crystal & space group & case & method & result \\
\hline
TlGaAlP$_3$ & P3m1 & - & SCAN+rVV10 & directionally averaged hole effective mass (harmonic mean) 0.186 mₑ \\
Ba$_2$GeSe$_4$ & Ama2 & - & r2SCAN & enthalpy of formation -1.57 eV atom⁻¹ \\
Cs$_3$RbCl$_4$ & Cmmm & - & PBEsol & minimum optical phonon frequency ω$_{min}$ at the Γ point (imaginary modes negative) 31.76 cm⁻¹; ⟨ε$_∞$⟩ 2.477; n$_{avg}$ (long-wavelength limit, mean over directions) 1.574 \\
Mg$_3$Zn$_2$Se$_5$ & I$\bar{4}$m2 & - & r2SCAN+D3(BJ) & enthalpy of formation -1.19 eV atom⁻¹ \\
Ta2Co & I4/mcm & - & HSEsol & average DOS within approximately ±0.4 eV of the Fermi level 0.631 states/eV per atom \\
Mg2LaAg2 & I4/mmm & - & HSE06 & average DOS within approximately ±0.2 eV of the Fermi level 0.592 states/eV per atom \\
HfTi$_2$S$_6$ & R$\bar{3}$ & - & HSE06+D3 & computed band gap 1.00 eV \\
Ti$_4$Mg$_3$ & P6/mmm & - & LDA & enthalpy of formation 0.33 eV atom⁻¹ \\
TaIrSi & F$\bar{4}$3m & - & BEEF-vdW & elastic stiffness constant C$_{44}$ 103.5 GPa; polycrystalline Poisson's ratio ν (Hill average) 0.326; longitudinal acoustic velocity (polycrystalline average) 5.030 km/s; transverse elastic wave velocity in the polycrystal 2.554 km/s; elastic Debye temperature θ$_D$ 327.9 K \\
Sc2SeP & R3m & - & PBEsol & minimum optical phonon frequency ω$_{min}$ at the Γ point (imaginary modes negative) 157.7 cm⁻¹; e-ph resistivity at 300 K (I ∥ ab) 21.05 μΩ-cm; phonon contribution to the c-axis resistivity at 300 K 144.0 μΩ-cm; electron-phonon coupling constant λ 0.252; electron MFP at 300 K 6.278 nm \\
SbRh$_3$ & Pm$\bar{3}$m & in the unit cell of VRh$_3$ & SCAN & average DOS within approximately ±0.2 eV of the Fermi level 0.392 states/eV per atom; mean Fermi speed 4.270 10⁵ m/s \\
BaSrPdMg & R3m & - & r2SCAN & average DOS within approximately ±0.2 eV of the Fermi level 0.721 states/eV per atom; direction-averaged ω$_p$ 2.737 eV; ab-plane unscreened plasma frequency 2.708 eV; intraband plasma frequency ω$_p$ (E ∥ c) 2.795 eV; directionally averaged resistivity–mean free path product 31.07 10⁻¹⁶ Ω m²; basal-plane ρλ 30.96 10⁻¹⁶ Ω m² \\